We ran DFT (PBEsol) on a (001)-oriented surface of UWC2 in #62 (d_slab = 16.5 Å) and found that its density of states N(E) averaged over approximately E_F ± 0.2 eV is 0.990 states/eV per atom.